Calculations on H-lanthanum borate with DFT (r2SCAN) yield a K0 of 111 GPa. Calculations on rhombohedral NaSrBr₃ [R-3, rhombohedral] with DFT (r2SCAN) yield a K0 of 19 GPa. With DFT (r2SCAN), we obtain for tetragonal HfNi₄As₂ [P4₂/mnm, tetragonal] a K0 of 191 GPa. Calculations on hexagonal V₃AlC₂ [P6₃/mmc, hexagonal] with DFT (r2SCAN) yield a K0 of 211 GPa. With r2SCAN+rVV10, we obtain for orthorhombic Cs₂LiVO₄ [Cmc2₁, orthorhombic] a K0 of 38 GPa. With DFT (r2SCAN), we obtain for NaLi2Cu3As2 [R-3m] a K0 of 45 GPa. With r2SCAN+rVV10, we obtain for AgMg2InSe4 [Cm] a K0 of 47 GPa. Experiment gives RbCaF3 (Pm-3m) a bulk modulus of 50.33 GPa (cubic perovskite, 298 K, adiabatic, from single-crystal elastic constants, ultrasonic pulse). With r2SCAN+rVV10, we obtain for cubic perovskite rubidium calcium fluoride a K0 of 58 GPa. Calculations on tetragonal Ba₃In₂O₅Cl₂ [I4/mmm, tetragonal] with DFT (r2SCAN) yield a K0 of 73 GPa. Calculations on K2NaSb [Cmcm] with r2SCAN+rVV10 yield a K0 of 14 GPa. With DFT (r2SCAN), we obtain for chalcopyrite magnesium silicon arsenide a K0 of 66 GPa. Experiment gives MgCr2O4 (Fd-3m) a bulk modulus of 189 GPa (spinel). Calculations on MgCr2O4 [Fd-3m] with DFT-PBEsol yield a K0 of 183 GPa. Calculations on YV6Sn6 [P6/mmm] with DFT-PBEsol yield a K0 of 133 GPa. With DFT (r2SCAN), we obtain for monoclinic Li₂SnSe₃ [Cc, monoclinic] a K0 of 28 GPa. With r2SCAN+rVV10, we obtain for tetragonal ordered MgSe₀.₅S₀.₅ [P-4m2, tetragonal] a K0 of 56 GPa. Calculations on tetragonal SrPdSn₃ [I4mm, tetragonal] with DFT (r2SCAN) yield a K0 of 64 GPa.